Q: What does r2SCAN meta-GGA give for Pt5NiPdSi2 (I-4m2)?
A: The ρ is 13.93 g/cm^3, the mean nearest-neighbour distance is 2.430 Å, the lattice constant a is 3.888 Å, the lattice parameter c is 18.87 Å and the ⟨d⟩ from the Pd site to its 8 NNs is 2.713 Å.

Q: What does DFT (PBEsol) give for Ni12Pd3Fe (No. 123)?
A: The ρ is 9.921 g/cm^3, the mean nearest-neighbour distance is 2.492 Å, the lattice constant a is 3.563 Å, the lattice parameter c is 14.23 Å and the ⟨d⟩ from the Pd site to its 12 NNs is 2.534 Å.

Q: What does r2SCAN meta-GGA give for SnY2N (No. 194)?
A: The ρ is 6.199 g/cm^3, the mean nearest-neighbour distance is 2.633 Å, the lattice constant a is 3.547 Å, the lattice parameter c is 15.27 Å and the ⟨d⟩ from the Y site to its 3 NNs is 2.433 Å.

Task: estimate the r2SCAN meta-GGA result for Cd3MgSe2Te2 (No. 156).
Answer: ρ 5.076 g/cm^3, mean nearest-neighbour distance 2.710 Å, lattice constant a 4.475 Å, lattice parameter c 14.61 Å and ⟨d⟩ from the Cd site to its 4 NNs 2.733 Å

Q: What does r2SCAN meta-GGA give for Ru3AgNi2Pt2 (No. 1)?
A: The ρ is 13.98 g/cm^3, the mean nearest-neighbour distance is 2.564 Å, the lattice constant a is 5.450 Å, the cell length b is 5.451 Å and the lattice parameter c is 7.833 Å.

Task: estimate the r2SCAN meta-GGA result for Pb5Bi2OSe (P4/mmm).
Answer: ρ 9.501 g/cm^3, mean nearest-neighbour distance 2.850 Å, lattice constant a 4.856 Å, lattice parameter c 11.48 Å and first-shell ⟨d⟩ at the Pb site 2.963 Å

Task: estimate the r2SCAN meta-GGA result for PbCu2As2 (No. 122).
Answer: ρ 7.418 g/cm^3, mean nearest-neighbour distance 2.461 Å, lattice constant a 7.277 Å, lattice parameter c 8.187 Å and ⟨d⟩ from the Pb site to its 4 NNs 2.813 Å

Task: estimate the r2SCAN meta-GGA result for PbHg4Te5 (No. 166).
Answer: ρ 9.277 g/cm^3, mean nearest-neighbour distance 3.061 Å, lattice constant a 4.354 Å, lattice parameter c 53.88 Å and ⟨d⟩ from the Hg site to its 6 NNs 3.067 Å

Q: What does r2SCAN meta-GGA give for Pd2Si3 (No. 116)?
A: The ρ is 6.420 g/cm^3, the mean nearest-neighbour distance is 2.460 Å, the lattice constant a is 5.767 Å, the lattice parameter c is 9.242 Å and the first-shell ⟨d⟩ at the Pd site is 2.601 Å.

Task: estimate the r2SCAN meta-GGA result for HgRb2F6 (No. 225).
Answer: ρ 5.049 g/cm^3, mean nearest-neighbour distance 2.305 Å, lattice constant a 8.612 Å and ⟨d⟩ from the Rb site to its 12 NNs 3.045 Å

Q: What does DFT (PBEsol) give for Zn6CAs2 (No. 162) (under 10 GPa pressure)?
A: The ρ is 6.925 g/cm^3, the mean nearest-neighbour distance is 2.111 Å and the first-shell ⟨d⟩ at the Zn site is 2.020 Å.

Q: What does r2SCAN meta-GGA give for AlCu2BaS4 (No. 121)?
A: The ρ is 4.154 g/cm^3, the mean nearest-neighbour distance is 2.393 Å, the lattice constant a is 6.395 Å, the lattice parameter c is 8.205 Å and the ⟨d⟩ from the Al site to its 4 NNs is 2.253 Å.